* Be2GeSiAs4 (Fmm2, no. 42): HSE06 calculated band gap 0.9 eV
* YAgSn2S4 (P2/m): r2SCAN formation enthalpy -0.9 eV per atom
* GaAlTi6N2 (Amm2, no. 38): PBEsol electronic density of states near the Fermi level (within about 0.2 eV) 0.602 states/eV per atom
* InCoFe (I4mm, no. 107): PBEsol net magnetization 1.3 Bohr magnetons per atom
* rock-salt magnesium monosulfide: r2SCAN average electronic part of the relative permittivity 4.899, direction-averaged n(0) 2.213, signed birefringence (n_ε − n_ω) 0.000; vs expt.: electronic permittivity = 5.11 (rock-salt), refractive index = 2.271 (B1, at 589 nm)
* Ti4O5 (I4/m, no. 87), +2% (100) biaxial strain, out-of-plane dimension fixed: r2SCAN average distance from each atom to its closest neighbor 2.054 angstrom, shortest O–X distance (X in the first shell) 2.018 angstrom, longest center-to-vertex distance in the O coordination polyhedron 2.149 angstrom
* Zn2CdMgO4 (R3m, no. 160), [0001] axis strained uniaxially by -1%: PBEsol average volume per atom 13 Å3/atom
* CoMg4STe4 (I-4, no. 82): mBEEF (remark: doubtful) m_e* 2.81 m0